First-principles data

Zr3TaTe8 (R-3m), sheet, 1 layer by rVV10 (remark: doubtful) → electron work function 4.78 eV
AuInBi (P3m1), Ga substituting for In (site 1 of 3), 1 in 12 by optB88-vdW → near-Fermi-level density of states (DOS, window half-width ≈ 0.4 eV) 0.410 states/eV per atom
AcSbOSe<sub>2</sub> (P4/nmm, no. 129), atomically thin sheet, 2 layers by rVV10 → calculated energy gap 0.00 eV
PdNi<sub>4</sub>, film, in (110) orientation,, about 9 Å thick ({100} on the underlying cubic axes), with Pt for the outermost Pd by DFT-PBEsol → mean nearest-neighbor separation 2.414 angstrom, thickness between the outermost atoms 7.508 angstrom, substituent–host nearest-neighbor distance in the film 2.616 angstrom
TaPt (Pmma), neutral Ta vacancy (site 2 of 2), 24-atom cell by GAM → near-Fermi-level density of states (DOS, window half-width ≈ 0.4 eV) 0.666 states/eV per atom
BaZnGe<sub>3</sub> (100) (I4mm, no. 107), 7.1 Å film by BLYP → electron work function 2.83 eV
InBi (P4/nmm), Mg substituting for In, 1 in 16 by PET-OMat-S (machine-learned potential) → ΔE<sub>sub</sub> -0.17 eV
Sr14CaMg (P4/mmm) by mBEEF → near-Fermi-level density of states (DOS, window half-width ≈ 0.4 eV) 1.122 states/eV per atom
GaSnBi (Cm, no. 8) by DFT-PBEsol → near-Fermi-level density of states (DOS, window half-width ≈ 0.4 eV) 0.485 states/eV per atom
In<sub>3</sub>Sn (P4/mmm, no. 123) by DFT-HSE06 (remark: doubtful) → near-Fermi-level density of states (DOS, window half-width ≈ 0.4 eV) 0.425 states/eV per atom
MgHgZn<sub>2</sub>Te<sub>3</sub>Se (P1, no. 1) by PET-MAD-S 1.6+D3(BJ) (machine-learned potential) → G<sub>H</sub> 18.80 GPa, aggregate Young's modulus Y (VRH) 49.73 GPa, highest Γ-point phonon frequency of the simulation cell 282.0 cm^-1, mixing energy relative to MgHgZn<sub>2</sub>Te<sub>4</sub> and MgHgZn<sub>2</sub>Se<sub>4</sub> in the I-4 structure 7.661 meV per atom, polycrystalline Poisson's ratio ν (Hill average) 0.322, longitudinal acoustic velocity (polycrystalline average) 3.512 km/s
ordered Mg<sub>0.5</sub>Zn<sub>0.5</sub>Sc (P4/mmm, no. 123) by DFT-HSE06 (remark: doubtful: it includes the strain energy of another functional's geometry) → E<sub>form</sub> -0.22 eV per atom